Computed values

Compound & Symmetry & Method & Result \\
\hline
K3NaV2Cl9 & C2/m, no. 12 & r²SCAN+U+rVV10 & distance between the nearest vanadium and chlorine atoms 2.36 angstrom; distance between the nearest sodium and chlorine atoms 2.62 angstrom; distance between the nearest potassium and chlorine atoms 3.47 angstrom \\
Ba2YGeSe5 & Cmc21, no. 36 & r²SCAN+rVV10 & Ba 5d partial density of states at the Fermi level per eV per Ba atom 0.008; Y 4d partial density of states at the Fermi level per eV per Y atom 0.019; Ge 4s partial density of states at the Fermi level per eV per Ge atom 0.11; Ge 4p partial density of states at the Fermi level per eV per Ge atom 0.052; Se 4p partial density of states at the Fermi level per eV per Se atom 0.036 \\
Y4SnBiSe2 & P2/m, no. 10 & r²SCAN+rVV10 & bulk modulus 68 GPa \\
Pt5Al & Cmmm, no. 65 & DFT-r2SCAN & absorptive part of the interband relative permittivity at 0.5 eV 85; absorptive part of the interband relative permittivity at 0.75 eV 66; absorptive part of the interband relative permittivity at 1 eV 49; absorptive part of the interband relative permittivity at 1.25 eV 39; absorptive part of the interband relative permittivity at 1.5 eV 38; absorptive part of the interband relative permittivity at 2 eV 29 \\